Computed values

PdH4 (space group I4/mmm) was studied in r²SCAN, where its total magnetic moment per atom equals 0.0 μ_B/atom.
LaSbTe (space group P4/nmm) was studied in r2SCAN+rVV10, where its total magnetic moment per atom equals 0.0 μ_B/atom.